With DFT-r2SCAN, we obtain for the bcc Cu (321) surface a work function Φ of 4.60 eV. When Cu (phase not stated) is measured, the work function is 4.48 eV (approximate, surface state affects value, photoelectric threshold).